Simulation summary

crystal & symmetry & system & functional & remark & result \\
\hline
clean (0001) surface of ruthenium & - & reaction Ru(tmm)(CO)3 → Ru(tmm)(CO)2* + CO* (Ru(tmm)(CO)3 = tricarbonyl(trimethylenemethane)ruthenium) at a full inhibitor layer of iodoethane (bound by EtI → C2H4* + I* + ½ H2; 2.5 per nm²), 1.57 nm² of surface per supercell & optB88-vdW//r2SCAN+rVV10 & not checked against measurements; from a constrained structure, not a true saddle; the inhibitors move aside, over an unknown barrier; the top may be a constrained point on the way into the layer & E$_{TS}$ relative to the separated reactants 0.48 eV; change in transition-state energy due to the inhibitor (inhibited − uninhibited, most favorable site on each) 3.63 eV \\
Mo(C$_{2}$H$_{5}$)Cl$_{3}$(ads) on Mo(110) & - & - & rev-vdW-DF2 & a bond is so stretched that an adsorbate may be little more than its pieces & net Bader charge of the adsorbate -1.43 e; ΔΦ upon adsorption (1 adsorbate per 1.12 nm²) -0.43 eV; highest harmonic vibrational frequency of the adsorbate 2981 cm-1 \\
amorphous 2:3:1 indium-gallium-zinc oxide & - & Ga atom (bonded to 4 O; 3.59 Å from the defect) at an O vacancy (charge 0; the missing O was bonded to 1 In and 2 Ga; nearest metals Ga at 1.5 Å, Ga at 1.5 Å, In at 2.3 Å, Ga at 2.7 Å and Ga at 3.5 Å) & r2SCAN meta-GGA & not checked against measurements; a learned potential made the glass; with the core hole its sign may differ & Ga 1s BE shift (initial state only) vs. mean Ga BE of the defect-free film 0.05 eV; initial-state Ga 1s core-level shift (CLS) from the same atom's binding energy in the pristine structure 0.04 eV \\
Cl substituting for Co at the coincidence interface of Si-terminated CoSi2(111) with Ru(0001) & - & area per solute 0.86 nm², surface cell ratio 7:13, relative rotation 5.2°, residual Ru strain 2% / 2% & r2SCAN meta-GGA & this method missed its lab check; an idealized interface, with no sites tried inside the Ru; the conductor would break within itself first & change in Griffith work of interfacial separation per solute atom (Rice-Wang, negative if embrittling), solute on the CoSi$_{2}$ fracture surface -3.04 eV; solute-induced change in the work of separation per unit area, with the solute left on the CoSi$_{2}$ fracture surface -0.57 J/m² \\
gas-phase reaction Co(guan)3 → Co(guan)2 + guan & - & guan: N,N'-diisopropyl-2-dimethylamidoguanidinato & a collision-limit estimate on ωB97M-V//PBE0-D3(BJ) & not checked against measurements; the functionals disagree widely; a ground state's spin is unsure; at the collision or kT/h limit & common logarithm of an upper bound on the high-pressure-limit rate constant in s⁻¹ at 400 °C 13.1 \\
interstitial Pd in amorphous Ru$_{50}$Ta$_{50}$ & - & inserted into the largest voids, then relaxed, average over sites & RPBE on r2SCAN geometries & not checked against measurements; a learned potential made the glass; other atoms move most in some hops & saddle-point solution energy of the lowest-barrier hop vs. bulk Pd 1.08 eV \\
amorphous Al2O3 with 7.2 OH per nm² & - & reaction C3H9Si* + H2 → C3H10Si + H* at a full inhibitor layer of chlorotrimethylsilane (bound by SiMe3Cl + H* → SiC3H9* + HCl; 2.7 per nm²), 1.11 nm² cell, gas at 10 Pa & transition-state theory on ωB97M-V//r2SCAN+rVV10 & r2SCAN+rVV10 missed its lab check on layers' densities and losses; one patch of a glass that a learned potential made; the slab has a lower form; with estimated vibrations & log10 of the net rate per site in s⁻¹ at 150 °C, for this reaction in the absence of competing ones -26.6; log10 of the net rate per site in s⁻¹ at 250 °C, for this reaction in the absence of competing ones -21.0; log10 of the net rate per site in s⁻¹ at 350 °C, for this reaction in the absence of competing ones -17.3; log10 of the net rate per site in s⁻¹ at 450 °C, for this reaction in the absence of competing ones -14.5 \\
4H-carborundum & - & W$_{\mathrm{i}}$ defect & HSE06 hybrid DFT & - & r$_{min}$(W–C), charge state q = +4 1.86 Å; r$_{min}$(W–C), charge state q = +3 1.98 Å; r$_{min}$(W–C), charge state q = +2 2.08 Å; r$_{min}$(W–C), charge state q = +1 2.19 Å; r$_{min}$(W–C), charge state q = 0 2.20 Å \\
indium gallium zinc oxide (InGaZnO$_{4}$) & P2/m & O$_{\mathrm{i}}$-Ga$_{\mathrm{Zn}}$ complex, Ga and Zn ordered in rows, charge 0, spin 1/2, about C1 symmetry, nucleus: Ga with 5 O at 1.81 to 2.18 Å, 1.81 Å from the atom with the most spin & r2SCAN on HSE06 geometries & this charge is never the stable one & ⁶⁹Ga nuclear quadrupole coupling eQV_zz/h -40.4 MHz; integrated spin magnetization in the atom's Voronoi volume -0.007 electrons \\
hafnon (hafnium(IV) silicate) & - & V$_{\mathrm{Hf}}$ defect, charge -3, spin 1/2, about Cs symmetry, nucleus: O with 1 Si at 1.69 Å and 1 Hf at 2.35 Å, with the most spin & r2SCAN on HSE06 geometries & this charge is never the stable one; in a test radical the isotropic part was over 25% off the all-electron value & a$_{iso}$(¹⁷O) -84.2 MHz; anisotropic ¹⁷O hyperfine coupling constant b (A∥ = a + 2b) -117 MHz \\
unimolecular decomposition of TaHF$_{3}$(g) to TaF$_{3}$(g) and H(g) & - & - & r2SCAN-D4//ωB97X-D3(BJ) & not checked against measurements & BDE at 0 K 2.76 eV \\
bare TiN(100) surface & - & Cl atom (bonded to Ti of the surface) of reacted ClF3 (split into Cl (on Ti) and 3 × F (on Ti)), coverage 0.86 × 10¹⁴ cm⁻² & RPBE ΔSCF on r2SCAN+rVV10 geometries & its lab check passed, but had no case like this; other products may be lower & Cl 2p3/2 core-level binding energy (CLBE, Fermi-level reference, aligned to one measured peak) 197.94 eV \\
the reaction CH3CH2C(O)CHCHCHCH* + O* → CH3CHC(O)CHCHCHCH* + OH* on Rh(111) & - & - & r2SCAN+rVV10//rev-vdW-DF2 & the same calculation in rev-vdW-DF2 missed its lab check; the barrier may be too low, as DFT didn't follow the whole path; the slab's lower magnetic state isn't used & energy barrier measured from the isolated adsorbed reactants 0.95 eV \\
hydroxylated ($\bar{1}$11) surface of monoclinic HfO$_{2}$ with 2.3 terminal OH/nm² and 2.3 bridging OH/nm² & - & band of the symmetric Si-C stretch of CH3 bonded to Si (one mode per cell) at the reacting site after the step O-H* + SiMe3Cl → O-SiMe3* + HCl, computational cell 1.3 nm² in area & DFT (PBEsol) & not checked against measurements; the product may have lower forms; rough, from few k-points & IR band intensity per simulation cell (sum over both field directions parallel to the surface) 3.0 km/mol \\
free-standing rutile (P42/mnm) GeO$_{2}$(101) slab with 2 cation layers & - & clean surface & r2SCAN+rVV10 & not checked against measurements; the film left that phase as it relaxed, and what it became depends on the search & mean QTAIM charge of the cations in cation plane 1 from the surface (top and bottom averaged) 2.48 e \\
substrate-free ZrO$_{2}$ film 8 cation layers thick, cut parallel to the (111) plane of the monoclinic P21/c crystal & - & clean surface & one-shot HSE06 on r2SCAN+rVV10 orbitals and geometries & not checked against measurements & surface energy (mean of both faces) 1.24 J/m²; relative energy with the bulk monoclinic (P21/c) phase set to zero 239.5 meV per cation \\
alpha-quartz silicon(IV) oxide & P3$_{2}$21 & C$_{\mathrm{Si}}$-As$_{\mathrm{Si}}$ complex, charge 0, spin 1/2, about C1 symmetry, nucleus: O with 1 Si at 1.62 Å and 1 As at 1.73 Å, 1.73 Å from the atom with the most spin, the higher in isotropic coupling's size of 2 such & HSE06 hybrid DFT & this charge is never the stable one & p-orbital spin population in the atom's PAW sphere 0.037 electrons \\
H adatom on Al(111) & - & 2.0 H atoms per nm², energetically preferred site & rev-vdW-DF2 & - & maximum relaxation distance of any host atom 0.12 Å; host-lattice distortion energy E$_{dist}$ 0.07 eV \\
amorphous 1:3:6 indium-gallium-zinc oxide & - & O atom (neighbours Zn at 1.91 Å (which has 3 O), Zn at 1.96 Å (5 O), In at 2.08 Å (4 O); 2.77 Å from the defect) at an O vacancy (charge 0; the missing O was bonded to 1 In, 1 Ga and 2 Zn; nearest metals Ga at 1.7 Å, Zn at 1.7 Å, Zn at 1.9 Å, In at 2.8 Å and Ga at 3.5 Å) & r2SCAN with half a core hole & such values missed their lab check; a learned potential made the glass & change in oxygen K-edge X-ray absorption onset energy from that of the same atom without the defect -0.64 eV; O K-edge absorption centroid shift relative to the same atom without the defect 0.12 eV \\
adlayer of RuCp on Ru/Si-terminated CsCl-type RuSi(110) & - & slab area 0.97 × 10⁻¹⁴ cm² per cell & RPBE//rev-vdW-DF2 & not checked against measurements & E$_{f}$ per adsorbate at 1.0 nm⁻² (average, referenced to Ru(s), CH$_{4}$(g) and H$_{2}$(g)) 6.50 eV; E$_{f}$ per adsorbate at 3.1 nm⁻² (average, referenced to Ru(s), CH$_{4}$(g) and H$_{2}$(g)) 6.86 eV; E$_{f}$ per adsorbate at 4.1 nm⁻² (average, referenced to Ru(s), CH$_{4}$(g) and H$_{2}$(g)) 7.33 eV \\
t-Hf$_{0.5}$Zr$_{0.5}$O$_{2}$ (101) slab in vacuum (P42/nmc, 5 cation layers) & - & Miller indices referred to a 3.6 × 3.6 × 5.2 Å cell, alternating Hf and Zr planes, clean surface & r2SCAN on r2SCAN+rVV10 geometries & not checked against measurements & surface energy (mean of both faces) 1.28 J/m²; relative energy with the bulk monoclinic (P21/c) phase set to zero 473.2 meV per cation; polymorph energy of the bulk from which the slab was cut, measured from the monoclinic (P21/c) bulk 114.1 meV per cation; magnitude of the vacuum-level offset between the two faces 0.02 eV \\
reaction Al(N(CH3)2)2(CH3)* → Al(N(CH3)2)2* + CH3* on Al-terminated Al3Ti(110) & - & - & r2SCAN+rVV10//rev-vdW-DF2 & this method puts whole depositions too far uphill & reaction energy for separately adsorbed reactants and products 0.41 eV \\
breaking of the Si-N bond by F⁻(aq) in silicon nitride modeled as the cluster Si(NH$_{2}$)$_{2}$F-NH$_{2}$ & - & explicit solvation by 3 further H2O, 1 mol dm⁻³ etchant, by an associative mechanism & ωB97M-V/SMD//B3LYP-D4 & this method missed its lab check; ωB97M-V's Si-N barriers are far below those from measured etch rates & gas-phase ΔE$_{el}$ part of the activation Gibbs energy at 25 °C 59.4 kJ/mol; continuum solvation contribution to ΔG‡ at 25 °C 15.8 kJ/mol; vibrational zero-point term in the activation Gibbs energy at T = 25 °C -1.4 kJ/mol; thermal enthalpy part of the Gibbs energy barrier at 25 °C -2.7 kJ/mol; entropy term (-TΔS) of the free energy barrier at 25 °C 9.6 kJ/mol \\
0°-aligned BN bilayer undergoing interlayer slip from Ab-Bc to Ab-Ca stacking & - & 1 GPa out-of-plane compression, bottom-to-top site notation, anions capitalized & optB86b-vdW & not checked against measurements; sensitive to the choice of valence shells & barrier to relative in-plane translation of the layers 5.70 meV per unit cell; E$_{barrier}$/A for interlayer sliding 1.045 meV Å⁻²; theoretical shear strength for interlayer slip 358 MPa \\